* free-standing 2H-WS2 monolayer with an S interstitial inside the layer: r2SCAN+rVV10 (remark: the same atoms are lower as another defect; not checked against measurements) binding energy of the free neutral atom to the sheet (positive if bound) -3.79 eV